Computed values

When a two-dimensional crystal of trigonal Ac2SiBr2 (P-3m1) (3 layers) is calculated with HISS, the ionization potential is 5.06 eV.

We ran r2SCAN+D3(BJ) on a two-dimensional crystal of monoclinic Pt3Ti2S5Se5 (Cm) (2 layers) (remark: doubtful) and found that its ionization potential is 6.01 eV.

We ran HSE03 on tetragonal Al2CaTe4 (100) (P4/nbm) (4.0 Å film) and found that its ionization potential is 5.88 eV.

We ran r2SCAN+rVV10 on a sheet of SiTe2 (P21/c) (1 layer) and found that its ionization potential is 5.34 eV.

When orthorhombic CdSr2O3 (100) (Immm) (10.6 Å film) is calculated with OFR2, the ionization potential is 3.53 eV.

When orthorhombic PtNa2S2 (010) (Immm) (16.5 Å film) is calculated with DFT-HSE06, the ionization potential is 5.40 eV.

When tetragonal chromium(II) bromide (001) (P42/mnm) (9.4 Å film) is calculated with PBEsol+U, the ionization potential is 5.81 eV.

We ran DFT-HSE06 on the (010) surface of V2Ti2O7 (C2/m) (4.3 Å film) and found that its ionization potential is 5.64 eV.

When orthorhombic SnPb4Se2Te3 (010) (Imm2) (12.6 Å film) is calculated with DFT-r2SCAN, the ionization potential is 4.53 eV.

We ran DFT-PBEsol on monoclinic InBi2S4I (010) (C2/m) (3.9 Å film) and found that its ionization potential is 6.30 eV.

When a two-dimensional crystal of monoclinic PtSn2S6 (C2/m) (2 layers) is calculated with rev-vdW-DF2, the ionization potential is 6.45 eV.

When anatase-type zirconia (110) (5.7 Å film) is calculated with HSE06@PBE, the ionization potential is 7.89 eV.

We ran DFT-r2SCAN on a (11-20) slab of rhombohedral barium hexafluoronickelate(IV) (R-3m) (7.3 Å film) and found that its ionization potential is 9.08 eV.

When cubic CoPTe (001) (P213) (8.6 Å film) is calculated with mTASK, the ionization potential is 4.64 eV.

We ran r2SCAN+D3(BJ)-ATM on the (010) surface of Sr2ScBiO6 (P21/c) (11.6 Å film) and found that its ionization potential is 6.17 eV.

When rhombohedral CuGeAsSe (11-20) (R3m) (3.9 Å film) is calculated with BEEF-vdW, the ionization potential is 5.40 eV.

We ran DFT-PBEsol on InLiSi2O6 pyroxene (001) (5.1 Å film) and found that its ionization potential is 6.05 eV.

We ran HSE12 on monoclinic Bi2Ba5O2 (110) (C2/m) (10.3 Å film) and found that its ionization potential is 3.53 eV.

We ran rVV10 on a two-dimensional crystal of monoclinic ordered Hf0.6Zr0.4Se2 (C2/m) (2 layers) and found that its ionization potential is 5.68 eV.

When trigonal TiLiRb2Cl6 (10-10) (P-3m1) (12.1 Å film) is calculated with DFT-r2SCAN, the ionization potential is 4.02 eV.

We ran vdW-DF3-opt2 on cubic tin ditelluride (110) (Pa-3) (5.3 Å film) and found that its ionization potential is 4.98 eV.

We ran MS0 on monoclinic ordered PbS0.75Se0.25 (001) (P21/m) (11.9 Å film) and found that its ionization potential is 4.52 eV.

When the (010) surface of Ca2NiWO6 (P21/c) (8.3 Å film) is calculated with r2SCAN+rVV10, the ionization potential is 5.45 eV.

When the (001) surface of ZnSi2O5 (Cmcm) (9.7 Å film) is calculated with DFT (LDA), the ionization potential is 7.61 eV.